DFT results

[HSE06] HfTi3Ir2Al16 (space group I4mm): energy of formation = -0.55 eV/atom